HfYP$_2$(11-20) slab (R-3m), 3.8-Å-thick slab | GGA-PBEsol | WF 3.46 eV
magnesium boron nitride (Mg$_3$BN$_3$) (P4/mmm), (110) surface plane, 6.5-Å-thick slab | HSE12s (remark: doubtful: it includes the strain energy of another functional's geometry) | surface energy σ 0.80 J m⁻²
K2CdSnS4 (I-4), (100) surface, 7.2 Å film | vdW-DF2 | valence band maximum below the vacuum level 5.94 eV
Ga3Bi (P63/mmc) | r2SCAN meta-GGA | N(E) within ~0.4 eV of E$_F$ 0.348 states/eV per atom
Sc3PTe (P21/m), (010) surface, 7.8 Å film | HISS+SOC | theoretical bandgap 0.00 eV
Hf3TiS2Se6 (C2), sheet, 2 layers | vdW-DF-C09 | CBM depth below vacuum 5.49 eV
NbCoGe (Pnma), (001) surface, 10.6 Å film | GGA-PBEsol | theoretical bandgap 0.00 eV
NbZr$_5$HfN$_7$ (R3m), neutral Hf antisite on the Zr site ($\mathrm{Hf_{Zr}}$) (site 4 of 5), calculated in a cell of 42 atoms | GGA-PBEsol | N(E) within ~0.4 eV of E$_F$ 0.331 states/eV per atom
Mo2C (Pnnm), neutral O interstitial, 24-atom cell | vdW-DF2 (remark: doubtful: the average over energy may be far from the value at the Fermi level itself, and can even change the other way) | N(E) within ~0.4 eV of E$_F$ 0.554 states/eV per atom
NdSBr (P2$_1$/c) | GGA-PBEsol | shortest interatomic contact 2.761 Å
Al$_5$Cu$_4$Co(010) slab (C2/m), 8.0-Å-thick slab | OFR2 (remark: doubtful: it includes the strain energy of another functional's geometry) | surface energy σ 1.58 J m⁻²
MgZr3Pt2PdIn2 (Amm2), (010) surface, 13.1 Å film | HSE06 hybrid DFT | theoretical bandgap 0.00 eV
Ca$_2$SrAs$_2$P (Amm2) | r2SCAN meta-GGA | formation energy from the elements -1.27 eV per atom
Sc$_2$AsSe (P4/mmm), neutral Se antisite on the Sc site ($\mathrm{Se_{Sc}}$) (next to 4 As and 2 Se), 32-atom cell, chemical potentials of the pure elements | HSE06 hybrid DFT (remark: doubtful: it includes the strain energy of another functional's geometry) | formation enthalpy 5.70 eV
Cu$_7$LaO$_{12}$ (Im-3), neutral missing O atom ($\mathrm{V_{O}}$), calculated in a cell of 40 atoms | r2SCAN meta-GGA | average outward displacement of the defect's nearest neighbors 0.042 Å | maximum displacement of a host atom from its unrelaxed position 0.149 Å
pyrochlore gadolinium zirconate | r2SCAN meta-GGA | maximum site-projected spin moment 6.921 μ_B